compound & symmetry & theory & electrons per atom (filled shells, P 3p) & band centre from the valence band top (filled shells, P 3p) [eV] & electrons per atom (filled shells, N 2p) & band centre from the valence band top (filled shells, N 2p) [eV] \\
\hline
LaZn$_2$PN$_4$ & I$\bar{4}$2m, No. 121 & r2SCAN & 1.2 & -5.42 & 4.4 & -3.20 \\